First-principles data

- trigonal As3 Ga8 P4 Sb1 (space group P3m1), +2% strain along the [11-20] axis, no transverse cell relaxation: r²SCAN total energy per atom referenced to zero strain 3.462 meV atom⁻¹, applied uniaxial stress (σ > 0 for tension) 2.621 GPa
- MgTl2CdF6 (space group P4/mmm), at 12 GPa: DFT-LDA electron effective mass m* 0.42 m₀
- rhombohedral Bi1 I1 Sr2 (space group R-3m): GGA-PBEsol (remark: doubtful) electron effective mass m* 0.35 m₀
- cubic Cr1 Ga1 (space group Fd-3m): HSE largest atomic spin magnetic moment 3.923 μB
- tetragonal Cu3 Rh1 (space group I4/mmm), +3.6% shear deformation between [100] and [001]: AM05 average DOS within approximately ±0.2 eV of the Fermi level 0.700 states/eV per atom, mean carrier speed at the Fermi energy 2.166 10⁵ m/s
- tetragonal Ce2 Cu1 O4 (space group I4/mmm): PBEsol+SOC computed E_gap 0.00 eV
- tetragonal Ni3 Pt1 (space group I4/mmm), FM state: GGA-PBEsol average volume per atom 11.6 Å³ per atom
- Sr2RuZrO6 (space group P4/mmm): r²SCAN average volume per atom 13.3 Å³ per atom